Computed values

Crystal; Space group; System; Functional; Result
strontium tantalum nitride (Sr₃TaN₃); Cmcm; -; hybrid DFT (HSE06); calculated minimum direct band gap 1.740 eV
Fe2Co; P-3m1; -; DFT (LDA); average volume per atom 10.6 Å3/atom
K2ScF5; P4/mmm; -; r²SCAN+D3(BJ)-ATM; calculated band gap 7.17 eV
Ga2AlP2As; Imm2; -; DFT (PBEsol); E_form -0.42 eV atom⁻¹
intermetallic YLi₄Ag; F4̄3m; -; PET-OMat-S (machine-learned potential); E_form -0.01 eV atom⁻¹
lead niobium oxide (PbNb₂O₆); C2/m; -3% biaxial strain in the (001) plane; MACE-MPA-0 (machine-learned potential); frequency of the lowest Γ-point optical mode (negative values denote imaginary frequencies) 55.35 cm-1
intermetallic AuCd; Pnma; on the lattice of AuGa; DFT (PBEsol); "mean nearest-neighbour distance 2.669 Å; average nearest-neighbor distance at the 8-coordinate Cd site 2.731 Å"
cesium lithium mercury sulfide (CsLiHgS₂); I4̄m2; -; DD-r²SCANH; calculated minimum direct band gap 2.697 eV